Simulation summary

r²SCAN+rVV10 predicts that the (110) KS₂Sb surface [C2/c] has a surface energy of 0.3 J/m2.

r²SCAN gives the (20-23) surface of Sc4AsSe3 [P63/mmc] a surface energy of 1.0 J/m2.

r²SCAN gives the (201) PSbSn₄Te₄ surface [C2/m] a surface energy of 0.2 J/m2.

r²SCAN gives the (100) surface of La3Sc2Ga3O12 [Ia-3d] (remark: may be polar) a surface energy of 1.5 J/m2.

r²SCAN+rVV10 gives the (100) AlBi₂Cs₃ surface [P2₁/c] (remark: may be polar) a surface energy of 0.3 J/m2.

r²SCAN+rVV10 gives the (11-20) Au₃RbSi₂SnTe₆ surface [P3] a surface energy of 0.3 J/m2.

r²SCAN+rVV10 predicts that the (110) Au₂Zn₃ surface [Cmcm] has a surface energy of 1.1 J/m2.

r²SCAN gives the (311) surface of ZrSn2O6 [Pbcn] a surface energy of 1.4 J/m2.

r²SCAN predicts that the (001) IrNbO₆Rb surface [P2] has a surface energy of 0.9 J/m2.

r²SCAN gives the (210) STeZn₂ surface [Pna2₁] a surface energy of 0.3 J/m2.

r²SCAN+rVV10 gives the (11-1) Br₁₆Cd₃Zn₅ surface [P2/m] a surface energy of 0.2 J/m2.

r²SCAN gives the (100) RhSbTe surface [P2₁3] a surface energy of 0.8 J/m2.

r²SCAN+rVV10 predicts that the (001) GeSSeSn surface [Pmc2₁] has a surface energy of 0.3 J/m2.

r²SCAN predicts that the (213) surface of CaLaAgSe2S [Pnma] has a surface energy of 0.7 J/m2.

r²SCAN predicts that the (112) AuGa₈Mg₂ surface [P4/mmm] has a surface energy of 0.6 J/m2.

r²SCAN gives the (01-12) surface of rhombohedral BaCeO3 [R-3c] a surface energy of 0.8 J/m2.